DFT results

monoclinic Ti-Ta-W-Cr compound TiTa2W2Cr (C2/m) / DFT (PBEsol) / length of lattice vector a: 8.697 angstrom / b lattice parameter: 5.194 angstrom / unit-cell edge length c: 5.063 angstrom / ρ_calc: 14.42 g/cc / mean NN distance: 2.671 angstrom / conventional unit cell angle β: 123.3 deg
trigonal ordered In0.75Al0.25P (P3m1) / DFT (PBEsol) / volume: 24.0 Å3/atom